luzonite-type InGa3P4 was studied in GGA-PBE, where its isotropic aggregate VS equals 3.252 km/s and its θD from elastic constants equals 382.2 K.

Within r2SCANh, the (100) surface of Pb3 S1 Te2 (I4/mmm, #139) (11.1 Å film) (remark: doubtful: the step to a band edge, which was taken from another method's bands, may not hold here) is found to have a calculated energy gap of 0.53 eV.

Within GGA-PBE, the (010) surface of Al5 Cu4 Ni1 (Cm, #8) (4.1 Å film) is found to have an average nearest-neighbour interatomic distance of 2.473 Å, a geometric slab thickness excluding atomic radii of 2.250 Å and a shortest interatomic distance d_min of 2.396 Å.

As2 S2 Se1 (Cm, #8) was studied in rev-vdW-DF2, where its K0 equals 32 GPa.

Within GGA-PBEsol, Cs2ScTlCl6 (Fm-3m) is found to have an E_f of -1.95 eV per atom.

Within r²SCAN, α-germanium is found to have a calculated energy gap of 0.34 eV.

Cl8 Hf1 Zr1 (P2, #3) was studied in PBE0, where its calculated energy gap equals 5.64 eV.

Within GGA-PBEsol, a neutral C vacancy (site 3 of 5) in Al4HfZrC5 (R3m) (33-atom cell, from the pure elements) is found to have a ΔEf of 1.33 eV.

Within r2SCAN+rVV10, LaCu2Ge2 (I4/mmm) is found to have a calculated energy gap of 0.00 eV.

Within HSE06+D3(BJ), a sheet of Al2SSe is found to have a valence band maximum below the vacuum level of 6.63 eV.

Within DFT-LDA, a (110) slab of cadmium selenide (CdSe) (about 8 Å thick, with S for the outermost Se) is found to have a valence band maximum below the vacuum level of 5.48 eV.

Within GGA-PBEsol, the (110) surface of Al4 Ni3 Pt1 (P4/mmm, #123) (8.2 Å film) is found to have an average nearest-neighbour interatomic distance of 2.453 Å, a geometric slab thickness excluding atomic radii of 6.425 Å and a shortest interatomic distance d_min of 2.364 Å.

Within r²SCAN, Al3 N4 Sc1 (Pm-3m, #221) is found to have a calculated energy gap of 2.58 eV.

Within r²SCAN, Cs2 O8 Se1 Te1 (I-4m2, #119) (remark: doubtful: the cell and its end members may not have kept one structure) is found to have an E_mix (ref. CsSeO4 and CsTeO4, both I41/amd) of 1.033 meV/atom.

The (11-20) surface of NbMoB4 (P6/mmm) (4.6 Å film) was studied in GGA-PBE (remark: doubtful: it includes the strain energy of another functional's geometry), where its surface formation energy equals 2.36 J/m².

Al substituting for C in dolomite CaMgC2O6 (R-3) (1 in 8) was studied in HSE06@PBE, where its calculated largest energy gap near the Fermi level equals 5.317 eV, its calculated energy separation between the highest filled and lowest empty states equals 1.127 eV, its total magnetization of the cell equals 1 Bohr magnetons and its largest atomic spin magnetic moment equals 0.171 Bohr magnetons.